Calculated properties

| formula | space group | case | method | softest optical mode frequency at q = 0 (negative if unstable) [cm⁻¹] | orientationally averaged electronic relative permittivity ε$_r$,∞ | isotropically averaged refractive index n(λ → ∞) | birefringence Δn (n$_e$ − n$_o$) |
|---|---|---|---|---|---|---|---|
| Mo1 O8 Si1 Y2 | I$\bar{4}$ | +2.4% (001) biaxial strain, out-of-plane dimension fixed | r2SCAN meta-GGA | 102.3 | 4.257 | 2.063 | -0.086 |